Simulation summary

[r²SCAN] NaMgAsO4 (Pnma): hole mass (along b) = 2.6 m_e, hole mass (along a) = 16 m_e, hole mass (along c) = 40 m_e